Computed values

According to DFT-r2SCAN, neutral tellurium on the antimony site (next to 2 Se and 4 Te) in a sheet of Sb2SeTe2 (pure-element reservoirs, 20-atom supercell) has a formation energy of 1.14 eV.
At the rev-vdW-DF2 level, hafnium on the yttrium site (site 2 of 2) in Y3GeTe2 (C2/m, #12) (1 of 18 replaced) (remark: doubtful: it includes the strain energy of another functional's geometry) shows a substitution energy of 1.85 eV.